Ta2N [P-31m, no. 162], V_N–He complex, the lowest of the inequivalent N sites, He next to 3 Ta by DFT (r2SCAN) (remark: not checked against measurements) → binding energy of interstitial helium to the vacancy excluding ZPE (positive for attraction) 1.16 eV, vacancy trapping energy of interstitial helium with zero-point correction (positive when trapping is favorable) 1.15 eV
Ni2Al3 [P-3m1, no. 164], V_Ni–He complex, He next to 8 Al and 5 Ni by DFT (r2SCAN) (remark: not checked against measurements; a site further from the vacancy may bind it more) → binding energy of interstitial helium to the vacancy excluding ZPE (positive for attraction) 0.01 eV, vacancy trapping energy of interstitial helium with zero-point correction (positive when trapping is favorable) 0.01 eV
Pd [Fm-3m, no. 225], bound vacancy–helium pair, He next to 12 Pd by DFT (r2SCAN) (remark: not checked against measurements; run without spin, though r2SCAN would give the crystal moments) → binding energy of interstitial helium to the vacancy excluding ZPE (positive for attraction) 2.61 eV, vacancy trapping energy of interstitial helium with zero-point correction (positive when trapping is favorable) 2.63 eV